DFT results

At the rev-vdW-DF2 level, β-SnF2 shows a theoretical band gap of 3.4 eV. According to GLLB-SC, NaLiTaVO6 in R3 (+2.4% biaxial strain in the (11-20) plane) has a theoretical band gap of 3.6 eV.